Computed values

Q: What does DFT (LDA) give for Ti3Cu2Ga (P4/mmm)?
A: The density of states within about 0.2 eV of the Fermi level is 1.009 states/eV per atom.

Q: What does DFT-r2SCAN give for Ti<sub>4</sub>TaRu<sub>5</sub> (P4/mmm, #123)?
A: The lattice constant a is 3.082 Å, the lattice constant c is 15.44 Å, the density is 9.939 g/cm³, the mean distance to the nearest neighbour is 2.659 Å and the shortest distance between two atoms is 2.640 Å.

Q: What does DFT-HSE06 give for a Ge substitutional on Mn (Ge<sub>Mn</sub>) in Li<sub>2</sub>MnBr<sub>5</sub> (Cm, #8) (1 of 4 replaced) (remark: doubtful: the moment doesn't fit the electron count, so bands are partly filled on this k-mesh)?
A: The computed widest gap near the Fermi level is 1.615 eV, the computed gap between filled and empty levels is 0.000 eV, the net spin moment of the cell is 4 μB and the largest spin moment on one atom is 4.350 μB.

Task: estimate the DFT-r2SCAN result for the TiAlN(100) surface (I-4m2, #119) (8.3 Å slab).
Answer: mean distance to the nearest neighbour 2.001 Å, distance between the film's outermost nuclei 7.185 Å and shortest distance between two atoms 1.957 Å

Q: What does DFT (LDA) give for MgZn<sub>2</sub>V<sub>2</sub>O<sub>8</sub> (C2/m, #12)?
A: The volume is 11 Å³ per atom.

Task: estimate the DFT (LDA) result for a neutral vacancy on the Zn sublattice (V<sub>Zn</sub>) (site 3 of 5) in Mg<sub>2</sub>HgZn<sub>5</sub>S<sub>8</sub> (P3m1, #156) (64 atoms per supercell) (remark: doubtful: the moment doesn't fit the electron count, so bands are partly filled on this k-mesh).
Answer: net spin moment of the cell 1.258 μB and largest spin moment on one atom 0.155 μB

Task: estimate the DD-RSH-CAM result for ScGa5N6 (P3m1).
Answer: computed widest gap near the Fermi level 3.632 eV and computed gap between filled and empty levels 3.632 eV

Q: What does r2SCAN+rVV10 give for a neutral vacancy on the Zr sublattice (v<sub>Zr</sub>) in ZrVO<sub>4</sub> (C2/m, #12) (36 atoms per supercell, pure elements as reference) (remark: doubtful: it includes the strain energy of another functional's geometry)?
A: The formation energy is 9.1 eV.

Q: What does Stillinger-Weber (force field) give for Cd5HgS3Te2Se (Cm)?
A: The volume is 28 Å³ per atom.

Task: estimate the DFT-HSE06 result for neutral Cu at an interstitial site (Cu<sub>i</sub>) in hafnium zirconate (HfZrO<sub>4</sub>) (I4<sub>1</sub>md, #109) (24 atoms per supercell, pure elements as reference).
Answer: formation energy 5.7 eV

Task: estimate the MACE-MPA-0 (machine-learned potential) result for a neutral I antisite on the Pt site (I<sub>Pt</sub>) in a sheet of AcPtI (24 atoms per supercell, pure elements as reference).
Answer: formation energy 0.9 eV

Q: What does DFT-r2SCAN give for the Nb<sub>2</sub>VAu(110) surface (P4/mmm, #123) (9.1 Å slab)?
A: The work function is 4.3 eV.

Task: estimate the DFT (LDA) result for the VPd<sub>5</sub>Cu<sub>4</sub>(110) surface (P4/mmm, #123) (8.5 Å slab).
Answer: work function 5.2 eV

Task: estimate the HSE03 result for Y2Pt6P (R-3m).
Answer: computed band gap 0.0 eV

Task: estimate the r2SCAN+SOC result for Hf<sub>4</sub>GaSnN<sub>2</sub> (P-6m2, #187).
Answer: density of states within about 0.2 eV of the Fermi level 0.374 states/eV per atom

Q: What does DFT-r2SCAN give for a Te substitutional on S (Te<sub>S</sub>) (site 1 of 3) in Cd<sub>5</sub>Zn<sub>3</sub>S<sub>3</sub>Se<sub>5</sub> (P3m1, #156) (1 of 9 replaced)?
A: The lattice constant a is 4.138 Å, the lattice constant c is 27.57 Å, the mean distance from the doped site to its 4 nearest neighbours is 2.713 Å and the change in volume per atom is 1.474 %.

Task: estimate the DFT-PBEsol result for P substituting for S in Li6S2Se (C2/m) (1 in 8).
Answer: lattice constant a 5.758 Å, lattice constant b 5.760 Å, lattice constant c 9.162 Å, mean distance from the doped site to its 8 nearest neighbours 2.518 Å and change in volume per atom 0.946 %

Q: What does DFT-HSE06 give for the CuIrS<sub>2</sub>(100) surface (C2/m, #12) (11.7 Å slab)?
A: The ionization potential is 4.5 eV.

Task: estimate the optB88-vdW result for a Ga substitutional on Al (Ga<sub>Al</sub>) in ZrCuAl<sub>2</sub> (P4/mmm, #123) (1 of 16 replaced).
Answer: density of states within about 0.4 eV of the Fermi level 0.409 states/eV per atom

Task: estimate the DFT-PBEsol result for a (100) film of Au8Ag3 (about 13 Å thick ({510} on the underlying cubic axes), with Hg for the outermost Au).
Answer: density of states within about 0.2 eV of the Fermi level 0.268 states/eV per atom

Q: What does DFT-r2SCAN give for S substituting for O (next to 2 Bi and 1 In) in InBiO4 (Cmmm) (1 in 16)?
A: The computed widest gap near the Fermi level is 1.360 eV.

Task: estimate the DFT-r2SCAN result for neutral N at an interstitial site (N<sub>i</sub>) in TiNb<sub>3</sub>C<sub>3</sub> (R3m, #160) (28 atoms per supercell).
Answer: density of states within about 0.4 eV of the Fermi level 0.323 states/eV per atom

Q: What does DFT-r2SCAN give for the SrRuGe<sub>3</sub>(100) surface (I4mm, #107) (6.6 Å slab)?
A: The surface energy is 0.9 J/m².

Task: estimate the BEEF-vdW result for Rh<sub>2</sub>Ga<sub>5</sub> (C2/c, #15) (remark: doubtful: it includes the strain energy of another functional's geometry).
Answer: formation energy -0.4 eV per atom